DFT results

Measurements on SrY2S4 (orthorhombic, Pnma) find a band gap of 3.1 eV. Calculations on the strontium yttrium sulfide SrY₂S₄ (Cmcm, no. 63) with r2SCAN+rVV10 yield a theoretical band gap of 1.7 eV.
Experimentally, CuI (γ, F-43m) has a band gap of 3.1 eV (direct). With hybrid DFT (HSE06), we obtain for CuI (P3m1) a theoretical band gap of 3.0 eV.
Calculations on intermetallic CaLaIrPd (F-43m, no. 216) with DFT (r2SCAN) yield a theoretical band gap of 0.0 eV.
With hybrid DFT (HSE06), we obtain for Li₄CrNbTe₂O₁₂ (P1, no. 1) a theoretical band gap of 2.8 eV.
With DFT (r2SCAN), we obtain for YSc2Ga6 (P6/mmm) a theoretical band gap of 0.0 eV.
With hybrid DFT (HSE06), we obtain for C₁₅H₁₅N₅O₄ (P-1, no. 2) a theoretical band gap of 2.1 eV.
With hybrid DFT (HSE06), we obtain for CeTeSe (Immm, no. 71) a theoretical band gap of 0.0 eV.
With hybrid DFT (HSE06), we obtain for GeTa₃(PO₄)₆ (R3, no. 146) a theoretical band gap of 0.7 eV.
With hybrid DFT (HSE06), we obtain for K₃InSi₂O₇ (P6₃/mmc, no. 194) a theoretical band gap of 5.0 eV.
With DFT (r2SCAN), we obtain for intermetallic Mg₈Pd₂Ga (Cm, no. 8) a theoretical band gap of 0.0 eV.
With r2SCAN+rVV10, we obtain for K(NH₃)₂Br (C2/c, no. 15) a theoretical band gap of 4.6 eV.
With hybrid DFT (HSE06), we obtain for SrVSeO₆ (P-31c, no. 163) a theoretical band gap of 3.0 eV.
Calculations on the silver palladium indium fluoride AgPdInF₆ (P4₂nm, no. 102) with hybrid DFT (HSE06) yield a theoretical band gap of 2.9 eV.
With DFT (r2SCAN), we obtain for intermetallic Co₃Ni₄Pd (C2/m, no. 12) a theoretical band gap of 0.0 eV.
With DFT (r2SCAN), we obtain for CsRh(HF₂)F₄ (P-1, no. 2) a theoretical band gap of 0.8 eV.
Calculations on CrGeOS (R3m, no. 160) with r2SCAN+rVV10 yield a theoretical band gap of 0.0 eV.
With r2SCAN+U+rVV10, we obtain for the rubidium sodium cobalt chloride RbNaCo₂Cl₆ (C2/c, no. 15) a theoretical band gap of 3.4 eV.
With r2SCAN+rVV10, we obtain for C₆H₁₈Cl₄N₂Pd (P-1, no. 2) a theoretical band gap of 1.6 eV.
Calculations on the barium beryllium arsenide BaBe₈As₆ (R-3, no. 148) with DFT (r2SCAN) yield a theoretical band gap of 0.7 eV.
With hybrid DFT (HSE06), we obtain for EuSiTeO₆ (P312, no. 149) a theoretical band gap of 0.6 eV.
Calculations on the calcium chromium fluoride CaCrF₆ (R-3, no. 148) with GW (G0W0@r2SCAN) yield a theoretical band gap of 3.7 eV.
With DFT (r2SCAN), we obtain for In5Ga5Sn (P-6m2) a theoretical band gap of 0.0 eV.
Calculations on K₂NaAsO₄ (P2₁/m, no. 11) with hybrid DFT (HSE06) yield a theoretical band gap of 5.5 eV.
Calculations on the cobalt rhodium selenide CoRh₂Se₆ (C2/m, no. 12) with hybrid DFT (HSE06) yield a theoretical band gap of 0.0 eV.